DFT results

formula  space group  system  theory  remark  result
TlGaF<sub>6</sub>  #148  Zn<sub>Ga</sub> defect, substituted fraction x = 1/4  PBEsol+D3(BJ)  -  net spin magnetic moment per cell 1 Bohr magnetons; max. atomic spin moment m<sub>s</sub> 0.194 Bohr magnetons
Ge<sub>2</sub>Bi<sub>2</sub>S<sub>2</sub>Te<sub>3</sub>  #160  P<sub>S</sub> defect (next to 3 Bi), substituted fraction x = 1/8  optB86b-vdW  doubtful  net spin magnetic moment per cell 0.001 Bohr magnetons; max. atomic spin moment m<sub>s</sub> 0.000 Bohr magnetons
SnSSe  -  Bi<sub>S</sub> defect in a sheet, substituted fraction x = 1/12  PBEsol  -  net spin magnetic moment per cell 1 Bohr magnetons; max. atomic spin moment m<sub>s</sub> 0.217 Bohr magnetons
La<sub>5</sub>Ru<sub>3</sub>Ga<sub>2</sub>  #199  Zn<sub>Ga</sub> defect, substituted fraction x = 1/8  r²SCAN+D3(BJ)-ATM  doubtful  net spin magnetic moment per cell 1.023 Bohr magnetons